* the reaction SiCl2N(C(CH3)(NCH(CH3)2))(CH(CH3)2)* → iPr-amd* + SiCl2* on Ni/Si-terminated NiSi(010) (axes b < a < c), iPr-amd: N,N'-diisopropylacetamidinate: RPBE//rev-vdW-DF2 (remark: not checked against measurements; may include a sideways shift of the top layer, which this method favours) reaction energy for separately adsorbed reactants and products -1.36 eV
* cluster of 4 rhodium atoms on hydroxylated monoclinic HfO2(-111) with terminal and bridging OH densities of 2.3 and 2.3 per nm², lowest-energy structure found, unreacted with the surface: r²SCAN+rVV10 (remark: this method missed its lab check; rests on an intact structure that is metastable against reacting with the surface) energy per atom above the bulk-metal reference 2.29 eV, E_b = (E_slab + n E_atom − E_cluster/slab)/n 3.50 eV, energy cost of dividing into two surface-bound clusters with 2 and 2 atoms 1.74 eV